Computed values

Q: What does optB88-vdW//rev-vdW-DF2 give for the reaction Rh(MeCp)(chd)* → Rh(MeCp)* + chd* on Rh(111) precovered with 7.6 CO per nm² (1.57 nm² cell, chd: 1,3-cyclohexadiene) (remark: the same calculation in rev-vdW-DF2 missed its lab check on clean surfaces' barriers; the barrier may be too high, as the path starts above the reactants' lowest state; the clean surface's value is doubtful)?
A: The energy of the transition state less that on the clean surface, both relative to the gas is -0.55 eV.